Crystal, Symmetry, Case, Method, Remark, Result
tetragonal BaO2, -, "beryllium-for-oxygen substitution, substitution level 1/32", hybrid DFT (HSE06), doubtful, computed widest gap in the density of states around EF 1.965 eV
ZrNb3C3(11-20) slab, "R3m, #160", 7.9 Å slab, DFT (r2SCAN), -, specific surface energy 2.95 J/m2
TiNbCo6, P-6m2, -, DFT-PBEsol, "doubtful: the average over energy may be far from the value at the Fermi level itself, and can even change the other way", DOS near EF (about ±0.4 eV) 1.353 states/eV per atom
YPd2ZnGa2, P-3m1, "(11-20) surface, 8.5 Å film", DFT (r2SCAN), -, specific surface energy 1.34 J/m2